Compound	Space group	Case	Method	Remark	Result
ThCoSb	F-43m	Rh substituting for Co, 1 in 8	HSE06 hybrid DFT	doubtful: it includes the strain energy of another functional's geometry	substitution energy -1.9 eV
Al4 Hf1 Ti2	I4/mmm	(101) surface, 16.6-Å-thick slab	GGA-PBEsol	-	density of states within about 0.2 eV of the Fermi level 0.863 states/eV per atom